When triclinic Ag$_{24}$RhP$_{7}$Te$_{32}$ (P1) is calculated with r2SCAN+rVV10, the bulk modulus is 35 GPa. When orthorhombic Ti$_{2}$Te (Pnma) is calculated with PBEsol, the shear modulus is 61 GPa and the Young's modulus is 156 GPa.